Calculated properties

1. CoCu$_{2}$Pt$_{3}$ (1 1 0) in Pmm2, 6.5 Å film: DFT (r2SCAN) surface energy 1.6 J/m2
2. Mg$_{2}$V$_{2}$O$_{7}$ (magnesium pyrovanadate) in C2/m, fluorine incorporated on the oxygen sublattice (4-fold site), 1 in 21: hybrid DFT (HSE06) computed widest gap near the Fermi level 2.556 eV, computed gap between filled and empty levels 2.556 eV, net spin moment of the cell 1 μB, largest spin moment on one atom 0.763 μB
3. As$_{3}$B$_{6}$PSb$_{2}$ in P3m1, neutral interstitial oxygen atom, 48-atom cell, from the pure elements: DFT (PBEsol) formation energy -2.0 eV
4. Ca$_{3}$La$_{2}$ in R$\bar{3}$m, neutral lanthanum antisite on the calcium site (next to 12 Ca), 35-atom cell: DFT (r2SCAN) mean outward shift of the defect site's first shell of neighbours -0.009 Å, largest shift of a host atom 0.013 Å